First-principles data

compound  space group  case  method  conduction band minimum below the vacuum level [eV]
InGaTe2  R-3m  (11-20) surface, 4.2 Å film  GGA-PBEsol  4.8